First-principles data

When a disordered solid solution of SrAg₀.₅Rh₁.₅Ge₂ (#139) is calculated with r2SCAN, the average Ag–Ge nearest-neighbor distance is 2.59 Å and the average Rh–Ge nearest-neighbor distance is 2.47 Å.
We ran r2SCAN on a disordered solid solution of Al₃.₇₅Co₀.₂₅C₃ (#166) and found that its average Al–C nearest-neighbor distance is 2.05 Å and its average Co–C nearest-neighbor distance is 2.06 Å.